First-principles data

| Formula | Symmetry | Case | Functional | Remark | Result | experimental value |
|---|---|---|---|---|---|---|
| gaseous SiBrI | - | name: bromoiodosilylene | ωB97M-V//ωB97X-D3(BJ) | - | I(5p) character of the hole left by vertical ionisation 36 %; Si(3s) character of the hole left by vertical ionisation 23 %; Si(3p) character of the hole left by vertical ionisation 21 %; Br(4p) character of the hole left by vertical ionisation 17 %; RMS radius of the orbital vacated by vertical ionization 2.2 Å | - |
| reaction TaCl2Br3⁺(g, rearranged) → TaClBr3⁺(g) + Cl(g) | - | - | ωB97M-V//ωB97X-D3(BJ) | not checked against measurements | reaction energy for dissociation at 0 K 1.12 eV | - |
| gas-phase dissociative electron attachment e⁻ + InF3(NHMe2) → InF2(NHMe2)⁻ + F | - | - | ωB97M-V//ωB97X-D3(BJ) | not checked against measurements | thermochemical threshold at 0 K 2.42 eV | - |
| Ge–Ge bond cleavage by water in the Ge cluster model GeH2(GeH3)-GeH3 in the aqueous phase | - | in neat water with 3 additional explicit waters, direct route without adduct formation | ωB97M-V/C-PCM//B3LYP-D4 | this method missed its lab check | G(reactant complex) − G(separated reactants) at 25 °C 37.6 kJ/mol; Gibbs free energy change from the separated reactants to the bond-cleaved intermediate bearing a new group on the central atom at 25 °C 171.0 kJ/mol; ΔG of the product complex vs. separated reactants (25 °C) 47.6 kJ/mol | - |
| CaF2-type cobalt disilicide | - | diffusion of the Pt_Co-V_Co complex, path: the lowest for long-range travel | RPBE | a rival form or path lies close; not checked against measurements | lowest principal value of the elastic dipole difference, saddle point minus orientation-averaged ground state (positive = expansive) 5.4 eV; second-largest eigenvalue of the migration dipole tensor P_sad − ⟨P_gs⟩, ground state averaged over its orientations, positive sign for dilation 6.4 eV; max. principal value of the migration dipole tensor, transition state minus orientational average of the ground state (> 0 for expansion) 10.8 eV | - |
| HfCuSiAs | P4/nmm | r2SCAN structure | HSE | - | Fermi velocity averaged over the Fermi surface 8.76 ×10⁵ m/s | - |
| InGaZnO4 with an amorphous structure | - | Ga atom (neighbours O at 1.88, 1.92, 2.00 and 2.14 Å; H at 1.60 Å; nearest metal Ga at 3.06 Å; 1.6 Å from the defect) at interstitial H (charge -1; as H on metal; nearest metals Ga at 1.6 Å, Ga at 2.6 Å, In at 2.7 Å, Zn at 2.9 Å and Ga at 3.0 Å) | LAK on r2SCAN geometries | such values missed their lab check; a learned potential made the glass; usually not the lowest form at this charge | NQCC C_Q for Ga-71 -28.5 MHz; quadrupole asymmetry parameter η 0.22 | - |
| polar o-Hf0.5Zr0.5O2 with 6.25% of the cations replaced by Al and 1.56% of the O sites left vacant as compensation | - | (111) film under -2% biaxial strain, one quasirandom Hf15Zr15Al2O63 supercell, lowest of the unconstrained polarization-reversal paths found, 32 f.u. reversed | r2SCAN+rVV10 | not checked against measurements; the polar phase is strongly distorted | energy barrier for polarization reversal 43.2 meV per formula unit | - |
| diamond cubic Si | Fd-3m | Bi on Si's site, in its lowest form at each charge | DD-r2SCAN | - | (0/+) donor level above the valence band 1.04 eV; pressure coefficient of the (+1/0) transition level relative to the valence band maximum -12 meV/GPa; pressure coefficient of the (+1/0) transition level relative to the conduction band, as depth below the CBM -5 meV/GPa | Si (Fd-3m): defect level below the conduction band 0.069 eV (for Bi, donor, ground state) |
| Ni(111) with adsorbed CH3NC | - | - | rev-vdW-DF2 | - | adsorbate net charge from Bader charge analysis -0.26 e; adsorption-induced work function change at a coverage of one adsorbate per 0.85 nm² -0.72 eV; highest harmonic vibrational frequency of the adsorbate 3001 1/cm | - |
| tetragonal titanium trialuminide (Al3Ti) | I4/mmm, #139 | suspended 0.61 nm diameter [001]-oriented nanowire, D022 structure, 16 atoms per repeat, as Al12Ti4, 300 K, current along the wire | r²SCAN | not checked against measurements; partly reconstructed from the ideal cut; magnetic here, unlike the bulk, perhaps spuriously | ballistic electrical conductance for a chemical potential shift of -0.2 eV 1.54 G₀; ballistic electrical conductance for a chemical potential shift of -0.1 eV 1.14 G₀; ballistic electrical conductance for a chemical potential shift of +0.1 eV 0.993 G₀; ballistic electrical conductance for a chemical potential shift of +0.2 eV 1.20 G₀ | - |
| gaseous YCp3(SMe2) | - | - | PBE0-D3(BJ) | - | magnitude of the dipole moment 3.82 D; E_HOMO -5.36 eV; calculated HOMO-LUMO separation 4.92 eV; zero-point vibrational energy 865.5 kJ/mol; S°(298 K) 607 J/(mol K); harmonic frequency of the mode with the highest IR intensity 791 1/cm | - |